Simulation summary

[r2SCAN meta-GGA] Ti3InN (R-3m), S_{N}, 1-in-7 replacement (remark: doubtful: the cells may be in different spin or electronic states, so their differences needn't come from the stated change): ΔE_sub = 1.3 eV